Calculated properties

Crystal	Space group	Case	Theory	Calculated lowest direct bandgap [eV]
Al2 In3 N1 P4	Cm, No. 8	(010) surface plane, 3.9 Å film	PBEsol	2.180
alpha-dirubidium telluride	Pnma, No. 62	(010) surface plane, 11.0 Å film	WC	1.744
As1 Sb1 Te3	Pnma, No. 62	2D form, 2 layers	HSE06+D3	1.212
Bi1 K2 Na1	P63/mmc, No. 194	(10-10) surface plane, 4.9 Å film	r2SCAN	0.454